DFT results

formula & space group & theory & incompressibility [GPa] & experiment \\
\hline
GeS2 & P6_222, no. 180 & r2SCAN+rVV10 & 19 & GeS2 (amorphous): bulk modulus 13.5 GPa \\